{"compound": "Ti₂V₃Ir", "space_group": "R3̄m", "method": "DFT-r2SCAN", "elastic constant C33 [GPa]": 350.6, "elastic constant C44 [GPa]": 97.85, "Poisson's ratio (Hill average)": 0.314, "longitudinal speed of sound in a polycrystal [km/s]": 6.149, "transverse speed of sound in a polycrystal [km/s]": 3.202, "elastic Debye temperature [K]": 434.0}
{"compound": "Ta", "space_group": "Im-3m", "system": "(001) surface, 11.5 Å film", "measured": "Ta (bcc, Im-3m): mean surface energy 2.8 J/m²", "method": "DFT-r2SCAN", "surface energy [J/m²]": 2.7}
{"compound": "IrCu₃", "space_group": "R3̄m", "method": "DFT-r2SCAN", "remark": "doubtful", "mean Fermi velocity [10⁵ m/s]": 4.908}
{"compound": "BaFeTeO₆(112̄0) surface", "space_group": "P312", "system": "t_film = 7.6 Å", "method": "HLE16", "largest spin moment on one atom [μB]": 3.960}
{"compound": "TiAuZn2", "system": "(110) film, about 9 Å thick, with Ag for the outermost Zn", "method": "DFT-PBEsol", "work function [eV]": 4.6}
{"compound": "SrSiV₂O₈(101̄0) surface", "space_group": "P3̄", "system": "t_film = 4.6 Å", "method": "CHGNet 0.3.0+D3(BJ) (machine-learned potential)", "surface energy [J/m²]": 0.6}
{"compound": "WSSe", "space_group": "P6̄m2", "system": "Fe-for-W substitution (FeW) (next to 6 S), substituted fraction x = 1/8", "method": "rev-vdW-DF2", "computed gap between filled and empty levels [eV]": 0.000}
{"compound": "CsRbAuP", "space_group": "Amm2", "method": "AK13", "computed widest gap near the Fermi level [eV]": 1.853, "computed gap between filled and empty levels [eV]": 1.853}
{"compound": "LaPd4Ge2", "space_group": "P42/mnm", "system": "(001) surface, 5.9 Å film", "method": "DFT-HSE06", "computed band gap [eV]": 0.0}
{"compound": "Hf₃ZrO₈", "space_group": "P4̄2m", "method": "DFT-HSE06", "volume [Å³ per atom]": 11}
{"compound": "Ta₂Se", "space_group": "P4/nmm", "system": "Ru-for-Ta substitution (RuTa) (13-fold site), substituted fraction x = 1/16", "method": "r²SCAN+rVV10", "density of states within about 0.4 eV of the Fermi level [states/eV per atom]": 0.522}
{"compound": "Ba3ScTi2O9", "space_group": "P-3m1", "system": "neutral Ti vacancy, 30-atom cell, from the pure elements", "method": "SOGGA", "remark": "doubtful: it includes the strain energy of another functional's geometry", "formation energy [eV]": 16.5}
{"compound": "Cs₄Au₂Cu₂TeSe₂S", "space_group": "P1", "method": "DFT-PBEsol", "remark": "doubtful: it relaxed to a cell whose proportions differ from the given one's by over 8%", "mean electron effective mass [electron masses]": 0.33}
{"compound": "Hg₂NbF₆", "space_group": "P3̄1m", "method": "SevenNet-0 (machine-learned potential)", "elastic constant C11 [GPa]": 22.86, "elastic constant C12 [GPa]": 15.09, "elastic constant C13 [GPa]": 10.85, "elastic constant C33 [GPa]": 63.72, "elastic constant C44 [GPa]": 3.45}
{"compound": "SrNiO3", "space_group": "Pm-3m", "method": "DFT-r2SCAN", "remark": "doubtful", "density of states within about 0.4 eV of the Fermi level [states/eV per atom]": 0.717, "largest spin moment on one atom [μB]": 0.739, "spin polarisation near the Fermi level [%]": -28.95}
{"compound": "Ti₃Ru(110) surface", "space_group": "Fm3̄m", "system": "t_film = 11.0 Å", "method": "BLYP", "density of states within about 0.2 eV of the Fermi level [states/eV per atom]": 1.694, "spin polarisation near the Fermi level [%]": -4.67, "largest spin moment on one atom [μB]": 0.764}
{"compound": "ZrS₂", "system": "Se-for-S substitution (SeS) in a sheet, with 5.56% selenium", "method": "HISS", "electron affinity [eV]": 5.0}
{"compound": "SrAg₂RhF₈", "space_group": "P2/m", "system": "neutral vacant Ag site (VAg), periodic cell with 36 atoms", "method": "N12", "density of states within about 0.4 eV of the Fermi level [states/eV per atom]": 0.585, "spin polarisation near the Fermi level [%]": -23.53, "net spin moment of the cell [μB]": 2.565, "largest spin moment on one atom [μB]": 0.468}
{"compound": "Ti₄Pd₂SiGe₃", "space_group": "Amm2", "method": "DFT-r2SCAN", "density [g/cm³]": 6.983, "mean distance to the nearest neighbour [Å]": 2.490, "lattice constant a [Å]": 3.780, "lattice constant b [Å]": 9.030, "lattice constant c [Å]": 9.060, "mean distance from Si to its 9 nearest neighbours [Å]": 2.576}
{"compound": "Ti₃Ru₄Al(100) surface", "space_group": "I4/mmm", "system": "t_film = 10.7 Å", "method": "SOGGA", "density of states within about 0.2 eV of the Fermi level [states/eV per atom]": 0.614}
{"compound": "Ba3Mg6Pt3AgAu2", "space_group": "Fmm2", "method": "DFT-r2SCAN", "formation energy [eV per atom]": -0.7}
{"compound": "LiNbCoAl", "space_group": "F4̄3m", "method": "DFT-r2SCAN", "bulk modulus [GPa]": 155}
{"compound": "Fe₂Co₂PtNi(101̄0) surface", "space_group": "P3̄m1", "system": "t_film = 10.5 Å", "method": "WC", "remark": "doubtful: it includes the strain energy of another functional's geometry", "surface energy [J/m²]": 2.4}
{"compound": "MgZn₂O₃(112̄0) surface", "space_group": "P3̄m1", "system": "t_film = 7.5 Å", "method": "DFT-r2SCAN", "ionization potential [eV]": 4.9}
{"compound": "LaFeSi₃", "space_group": "I4mm", "method": "DFT-PBEsol", "formation energy [eV per atom]": -0.7}
{"compound": "CuZnBi", "space_group": "F4̄3m", "method": "MS2", "density of states within about 0.4 eV of the Fermi level [states/eV per atom]": 0.314}
{"compound": "La₈Sb₄AsS₃", "space_group": "C2/m", "method": "DFT-r2SCAN", "density [g/cm³]": 5.922, "mean distance to the nearest neighbour [Å]": 3.105, "lattice constant a [Å]": 15.35, "lattice constant b [Å]": 8.897, "lattice constant c [Å]": 8.876, "β of the conventional cell [°]": 125.0}
{"compound": "ZrSnSe4", "space_group": "Cmc21", "method": "r²SCAN+D3(BJ)", "lattice constant a [Å]": 3.810, "lattice constant b [Å]": 15.36, "lattice constant c [Å]": 10.87}
{"compound": "K₇NbAs₄", "space_group": "Pmn2₁", "system": "Sr-for-K substitution (SrK) (3-fold site), substituted fraction x = 1/14", "method": "DFT (LDA)", "remark": "doubtful: the moment doesn't fit the electron count, so bands are partly filled on this k-mesh", "net spin moment of the cell [μB]": 0.834, "largest spin moment on one atom [μB]": 0.207}
{"compound": "Nb₅Ru₃(110) surface", "space_group": "P4/mmm", "system": "t_film = 9.0 Å", "method": "WC", "work function [eV]": 3.9}
{"compound": "NiSe", "space_group": "R3̄m", "system": "2D sheet, 4 ML", "method": "DFT (LDA)", "work function [eV]": 4.7}
{"compound": "In4AlP3As2", "space_group": "Imm2", "method": "MACE-MPA-0 (machine-learned potential)", "volume [Å³ per atom]": 26}